InRb5Br6 (C2/m)
functional: r2SCAN+rVV10
field gradient Vzz (In): -0.105 ×10²¹ V/m²
field gradient's asymmetry (In): 0.40
quadrupole coupling size (In): 1.96 MHz
highest NQR line (In): 0.323 MHz

IrLiF6 (R-3)
functional: r²SCAN
mean Bader charge (Li): 0.93 e
mean Bader charge (Ir): 2.55 e
mean Bader charge (F): -0.58 e

RuCoScSi2 (I-4m2)
functional: r²SCAN
quadrupole coupling size (Co): 8.94 MHz
highest NQR line (Co): 1.92 MHz
field gradient Vzz (Ru): 2.90 ×10²¹ V/m²
field gradient's asymmetry (Ru): 0.00
quadrupole coupling size (Ru): 32.2 MHz
highest NQR line (Ru): 9.66 MHz

Ta4BP (P4/mcc)
functional: r²SCAN
mean Bader basin volume (Ta): 14.9 Å³
mean Bader basin volume (B): 11.3 Å³
mean Bader basin volume (P): 15.8 Å³